First-principles data

* reaction of adsorbed Ir(acac)2 with adsorbed O to Ir(acac)* + CH$_{3}$C(O)$_{2}$CHC(CH$_{3}$)O* on Ir(100), acac: acetylacetonate: rev-vdW-DF2 (remark: the saddle is only one stage's, and another may be higher; the barrier may be too low, as DFT didn't follow the whole path; the barrier may be far too high, as the path may not begin at the reactant's lowest pose; DFT didn't follow the whole path; the saddle is mainly another motion than the bond's breaking) TS Ir···O distance (bond cleavage) 3.15 Å, r(C···O) of the newly forming bond in the transition structure 1.37 Å, magnitude of the TS imaginary frequency with the slab atoms held fixed 44 cm⁻¹, q$_{ads}$(TS), net Bader charge -1.38 e, ZPE difference between transition state and initial state 0.05 eV